Simulation summary

[PET-OMat-S (machine-learned potential)] CuNi2GeO6 [R3, No. 146]: bulk modulus = 172 GPa
[DFT-HSE06] MgScCu4 [F-43m, No. 216]: bulk modulus = 97 GPa
[DFT-PBEsol] TlNi3O6 [C2/m]: bulk modulus = 64 GPa
[PET-OMAD-S (machine-learned potential)] Mg2Pd3Pb [C2/m]: bulk modulus = 101 GPa